Computed values

Zn substituting for Ta in amorphous Ta₅₀Si₂₀N₃₀, unweighted average over sites
functional: r2SCAN meta-GGA
remark: not checked against measurements; a learned potential made the glass
E_sub with μ_Zn and μ_Ta set to the bulk elements: 1.61 eV

Al-terminated CsCl-type NiAl(111) under a thin melt-quenched SiO2 layer, layer of 40 atoms per nm², mean of 2 samples, 128 Å² surface cell
functional: r2SCAN + Boltzmann transport
remark: this method missed its lab check on pure metals; a learned potential made the layer
complement of the specularity parameter, 1 - p (0 for specular scattering): 0.852
thickness-normalized surface resistivity contribution, Δρ·t per surface, thick film: 13.45 μΩ cm nm

GaN in P6₃mc, Na_i at the (112̄0) prismatic stacking fault (PSF), shift vector 1/2[11̄01], supercell charge +1
functional: HSE06 on r2SCAN geometries
remark: not checked against measurements
ΔE_seg, most favourable site in the fault, negative values favouring segregation: -2.587 eV

ZrHfO₄ in Pc, fluorine-hydrogen pair (F_O–Hᵢ), polar orthorhombic phase, Hf and Zr in alternate (001) planes, charge +1, spin 1/2, on the O site with 1 Hf and 2 Zr at a mean 2.11 Å, about C1 symmetry, nucleus: H with 1 O at 0.97 Å, 1 Zr at 2.44 Å and 1 Hf at 2.47 Å, part of the defect, 4.82 Å from the atom with the most spin
functional: HSE06 hybrid DFT
remark: this charge is never the stable one
isotropic component of the ¹H hyperfine tensor: 0.02 MHz
¹H anisotropic hyperfine constant b (A∥ = a + 2b): 0.55 MHz
net unpaired spin inside the atomic Voronoi polyhedron: 0.000 electrons

gaseous RhF(OH), name: fluoro(hydroxo)rhodium
functional: r2SCAN-D4//ωB97X-D3(BJ)
remark: not checked against measurements
IE_v: 9.75 eV
ionization energy (adiabatic): 9.64 eV
E(neutral) − E(anion) with both at the neutral equilibrium geometry: 2.08 eV
EA (adiabatic): 2.24 eV
vertical photodetachment energy of the anion: 2.40 eV

layered hexagonal (held flat) Al0.67Sc0.33N with Ti on 6.25% of the cation sites and compensating vacancies on 2.08% of the cation sites, stress-free, one quasi-random Al28Sc16Ti3N48 cell
functional: r2SCAN+rVV10
ECN of N: 4.5
d_mean(N), bond length: 2.014 Å

gaseous B(NH2)⁺, doublet, cation of: amidoboron
functional: ωB97X-D3(BJ)
Hirshfeld charge on B: 0.67 e
net Hirshfeld charge on the amido (NH2) group: 0.33 e
Hirshfeld spin population on the B atom: 0.96
amido ligand spin population (Hirshfeld): 0.04

amorphous InGaZnO₄ generated with a cooling rate of 3 K/ps, O atom (bonded to 1 Ga and 3 Zn; 3.07 Å from the defect) at interstitial H (charge -1; as a hydroxyl; nearest metals Ga at 2.6 Å, Ga at 2.6 Å, Zn at 3.1 Å, Zn at 3.1 Å and Zn at 3.2 Å)
functional: r2SCAN meta-GGA
remark: not checked against measurements; a learned potential made the glass; metals trap two of the electrons, and in HSE06 such forms are almost never as stable as charge +1; includes a lasting rearrangement of the glass; without the cell's charged background, about 0.2 eV higher per unit of positive charge; with the core hole its sign may differ
initial-state oxygen 1s core-electron binding energy minus its mean value in the film without defects: 0.36 eV
initial-state contribution to the O 1s binding energy shift, referenced to the same atom with no defect present: 0.00 eV